The (101) surface of Ba2SrSnO (Imma) (ending in half a plane of Sr over Ba2O2 and, on the other side, ending in half a plane of Sr over Ba2Sn2) was studied in r2SCAN+rVV10, where its γ_avg equals 0.82 J/m² and its half the trace of the mean surface stress tensor (tensile positive) equals 0.5 N/m. A Sb monovacancy in orthorhombic Mg2GaSbN4 (Pmn21) was studied in r2SCAN with HSE06 band edges, where its number of unpaired electrons (q = +3) equals 0.00, its number of unpaired electrons (q = +2) equals 1, its number of unpaired electrons (q = +1) equals 0.00, its number of unpaired electrons (q = 0) equals 1 and its number of unpaired electrons (q = -1) equals 0.00. orthorhombic La8Nb7O22(010) surface (Ccc2) (a half layer of NbO2 termination above La2O2) was studied in r2SCAN, where its surface energy σ equals 1.62 J/m². The (100) surface of Ca3GeN (Pm-3m) (ending in Ca2N over CaGe) was studied in r2SCAN, where its WF equals 2.94 eV. monoclinic Y2Br5 (P21/m) was studied in r2SCAN+rVV10, where its formation energy per atom equals -2.06 eV atom⁻¹. Within r2SCAN, hexagonal CoNi7(0001) surface (P-6m2) (4 Ni termination above CoNi3) is found to have a WF of 4.92 eV. The (110) surface of La3AlO6 (Cmc21) (ending in O over La and O, from the bulk band edges) was studied in HSE06, where its IP equals 5.61 eV. Within HSE06, tetragonal BaMn2As2(101) surface (I4/mmm) (As termination above Mn, from the bulk band edges) is found to have an electron affinity χ of 3.89 eV. Diffusion of interstitial H in zircon-type HfSiO4 (1- charge state) was studied in r2SCAN (remark: this method missed its lab check), where its migration energy for three-dimensional diffusion equals 0.45 eV. Within HSE06, orthorhombic LaSi2P6(110) surface (Cmc21) (2 P termination above SiP2, from the bulk band edges) is found to have an electron affinity χ of 3.88 eV. monoclinic Mn3(PO4)2(10-2) surface (P21/c) (O termination above MnO) was studied in r2SCAN+U, where its occupied surface-state energy relative to the VBM equals 0.19 eV and its mean in-plane tensile surface stress equals 1.8 N/m. Within r2SCAN+rVV10 with HSE06 band edges, a Br monovacancy in trigonal Cs3Bi2Br9 (Wyckoff 6i, x = 0.16, y = 0.84, z = 0.66, growth conditions giving the defect its lowest formation energy) is found to have a defect formation energy of the +1 charge state for EF at the valence band edge of -0.80 eV, a defect formation energy of the 0 charge state for EF at the valence band edge of 1.06 eV and a defect formation energy of the -1 charge state for EF at the valence band edge of 3.86 eV. C substituting for O adjacent to Zr substituting for Al in sapphire (Al2O3) was studied in PBE0 (remark: C_O–Zr_Al(-3) has rearranged away from the named sites; the host may rearrange around C_O–Zr_Al(-3)), where its binding energy Eb for (C(O)–Zr(Al))³⁻ formed from C(O)²⁻ + Zr(Al)¹⁻ (isolated defects minus complex) equals 0.09 eV. F substituting for Te in orthorhombic AgAlTeSe (I212121) was studied in r2SCAN+rVV10 with HSE06 band edges, where its (1+/1-) CTL above the VBM equals 1.30 eV and its (1+/1-) CTL below the CBM equals 0.76 eV. Dy substituting for Al in cubic Al4Sb3As (P-43m) (growth conditions giving the lowest defect formation energy) was studied in r2SCAN+rVV10 with HSE06 band edges, where its energy of defect formation with the Fermi level at the gap centre equals 2.15 eV. Within HSE06, a statistically disordered mixed crystal of Cu2ZnSi0.625Ge0.375S4 (Pmn21) is found to have an energy of the lowest conduction band near the k-point (0, 0, 0.4) above the valence-band top of 2.45 eV and an energy of the lowest conduction band near the k-point (0, 0.5, 0.34) above the valence-band top of 2.50 eV.